{"formula": "triclinic LaCuW2O8", "sg": "P-1, triclinic", "xc": "HSE06", "calculated least direct gap [eV]": 2.73, "calculated band gap with spin-orbit coupling [eV]": 2.65, "calculated least direct gap with spin-orbit coupling [eV]": 2.68}
{"formula": "hexagonal Cd(OH)Br", "sg": "P6_3mc, hexagonal", "xc": "HSE06", "calculated least direct gap [eV]": 2.90, "calculated band gap with spin-orbit coupling [eV]": 2.72, "calculated least direct gap with spin-orbit coupling [eV]": 2.72}
{"formula": "tetragonal BaMg2Bi2", "sg": "I4/mmm, tetragonal", "xc": "HSE06", "calculated least direct gap [eV]": 0.85, "calculated band gap with spin-orbit coupling [eV]": 0.12, "calculated least direct gap with spin-orbit coupling [eV]": 0.41}
{"formula": "orthorhombic CaO", "sg": "Cmcm, orthorhombic", "xc": "HSE06", "calculated least direct gap [eV]": 4.91, "calculated band gap with spin-orbit coupling [eV]": 4.91, "measured": "CaO (Fm-3m): band gap = 7.03 eV; CaO (phase not stated): smallest direct gap = 6.93 eV (85 K, from exciton states)"}
{"formula": "RbEu3F10", "sg": "Fm-3m", "xc": "r2SCAN", "calculated least direct gap [eV]": 0.91}
{"formula": "monoclinic C11H10O3", "sg": "P2_1, monoclinic", "xc": "r2SCAN+rVV10", "calculated least direct gap [eV]": 2.03}
{"formula": "orthorhombic In5As3S3", "sg": "Pmm2, orthorhombic", "xc": "HSE06", "calculated least direct gap [eV]": 1.00, "calculated band gap with spin-orbit coupling [eV]": 0.98}
{"formula": "TlPb2LaS4", "sg": "P2/m", "xc": "HSE06", "calculated least direct gap [eV]": 1.21, "calculated band gap with spin-orbit coupling [eV]": 0.74, "calculated least direct gap with spin-orbit coupling [eV]": 0.80}
{"formula": "monoclinic Rb2KUCl6", "sg": "C2/m, monoclinic", "xc": "HSE06", "calculated least direct gap [eV]": 2.82}
{"formula": "tetragonal LiTlFeBr4", "sg": "I-4, tetragonal", "xc": "HSE06", "calculated least direct gap [eV]": 3.62, "calculated band gap with spin-orbit coupling [eV]": 3.53}
{"formula": "rhombohedral Ag4Mn3O8", "sg": "R32, rhombohedral", "xc": "HSE06", "calculated least direct gap [eV]": 2.03}
{"formula": "ramanite-(Rb) (RbB5O6(OH)4·2H2O)", "xc": "HSE06", "calculated least direct gap [eV]": 7.50, "calculated band gap with spin-orbit coupling [eV]": 7.50}